| compound | method | remark | result |
|---|---|---|---|
| Si diffusion via O–Si⁴⁺–O at the SiO₂/Si(001) interface strained by -0.1% (model B, hop around site 1, ∠Si–O–Si = 123° and 150°) | PET-MAD (a learned potential) | - | formation energy relative to the atom in crystalline Si 3.86 eV; energy change in the hop -1.26 eV |
| O₂ on monolayer rhenium supported on ruthenium (0001) at a strain of -2.95% and an oxygen coverage of 3/4 monolayer | BEEF-vdW (Quantum ESPRESSO) | may be unconverged | work function before O2 arrives 6.66 eV |
| Σ11(113) grain boundary in rhodium with hydrogen occupying interstitial position 1 | LDA (Quantum ESPRESSO, on a learned potential's structure) | - | segregation energy per defect -0.205 eV; boundary energy 0.294 J/m² |
| a Σ11(113) grain boundary in Co with H in hole 1 | r²SCAN (our DFT code) | - | segregation energy per defect -0.129 eV; boundary energy 0.362 J/m² |
| Σ3(111) CSL boundary in Cu hosting silicon in interstitial void no. 1 | r²SCAN (our DFT code, relaxing) | - | segregation energy per defect 0.654 eV; boundary energy 1.91 J/m²; excess volume 1.99 Å; specific resistance 0.2689 fΩ m² |
| Sb_Si at the a-Mo₀.₃₃Si₀.₆₇/Si contact (plane 5, site 1, 4 Si neighbours, sample 3) | r²SCAN | - | volume added by the dopant 8.70 Å³; energy left once the dopant is taken out 0.0015 eV; volume change left once the dopant is taken out, in size 0.19 Å³ |
| Σ5(310) boundary in copper with S occupying interstice 1 and O occupying interstice 3 | LDA (Quantum ESPRESSO, on a learned potential's structure) | - | segregation energy per defect -1.28 eV; boundary energy -1.04 J/m² |
| O adsorbed on monolayer Co on Ni(111) under +2% strain | r²SCAN (our DFT code) | may be unconverged | change in work function at 1/4 ML 0.56 eV |